Compound; Symmetry; Theory; Unit-cell edge length a [Å]; b-axis lattice constant [Å]; Lattice parameter c [Å]; Theoretical density [g cm⁻³]; Mean nearest-neighbour distance [Å]
Al3B5N8; Imm2; rev-vdW-DF2; 2.703; 24.82; 4.848; 2.522; 1.523